First-principles data

compound; symmetry; case; functional; remark; result; experiment
(101)-oriented nickelous oxide surface; P42/mmc; 4.9 Å film; PBEsol; -; surface energy 1.11 J/m²; -
SrZn13; Fm-3c; neutral vacant Zn site (Va_{Zn}) (12-fold site), 28-atom cell; PBEsol; -; density of states within about 0.4 eV of the Fermi level 0.195 states/eV per atom; -
(001)-oriented rock salt indium(II) telluride surface; -; 15.7 Å film; PBE; -; surface energy 0.19 J/m²; -
chalcopyrite lithium indium ditelluride; I-42d; neutral vacant Li site (Va_{Li}), 32-atom cell; PBEsol; doubtful; "net spin moment of the cell 0.131 μB; largest spin moment on one atom 0.012 μB"; -
Cd4SSe2Te; Pm; -; LDA; doubtful: it includes the strain energy of another functional's geometry; energy of mixing from Cd4Se3Te and Cd4S3Te in the Pmm2 structure 3.174 meV/atom; -
NbTa; Pm-3m; -; SevenNet-l3i5 (machine-learned potential); -; "shear modulus (Hill average) 10.43 GPa; Young's modulus (Hill average) 30.73 GPa; elastic constant C11 230.6 GPa; elastic constant C12 161.9 GPa; elastic constant C44 3.29 GPa; Poisson's ratio (Hill average) 0.472"; -
LiSc2Ga2; P4/mbm; -; PBE; -; lowest optical phonon at the zone centre (negative if imaginary) 80.15 cm⁻¹; -
AlFeLa2O6; R-3; neutral vacant Al site (Va_{Al}), 40-atom cell; PBE; "not the ground state; doubtful"; largest spin moment on one atom 3.804 μB; -
InGaSe2; P63mc; P substituting for Se (next to 3 Ga), under -1.5% of biaxial strain in the (0001) plane, 25% P; PBE+D3(BJ); -; "lattice constant a 3.831 Å; lattice constant c 15.86 Å; mean distance from the doped site to its 3 nearest neighbours 2.303 Å; change in volume per atom -3.903 %"; -
rock salt tin monophosphide; Fm-3m; neutral H at an interstitial site (H_{i}), 32-atom cell, from the pure elements; PBE; doubtful; defect formation energy 0.79 eV; -
Pt3Cd; Pm-3m; -; LAK; -; density of states within about 0.4 eV of the Fermi level 0.767 states/eV per atom; -
TaPtS3Se; P3m1; As substituting for S (site 2 of 3), 1 in 12; PW91; doubtful: it includes the strain energy of another functional's geometry; substitution energy 0.80 eV; -
(11-20)-oriented C2MoSi surface; P63mc; 7.8 Å film; PBE; -; density of states within about 0.2 eV of the Fermi level 0.506 states/eV per atom; -
NiAs-type chromium(II) telluride; -; -; PBE; -; "density of states within about 0.4 eV of the Fermi level 0.658 states/eV per atom; spin polarisation near the Fermi level 34.89 %; largest spin moment on one atom 3.319 μB"; ordered moment = 2.45 μB (NiAs type, for Cr)
(11-20)-oriented AlBN2 surface; P3m1; 8.6 Å film; HSE06@PBE; -; ionization potential 6.00 eV; -
L12 LaPd3; -; -; r2SCAN; doubtful; density of states within about 0.2 eV of the Fermi level 0.225 states/eV per atom; -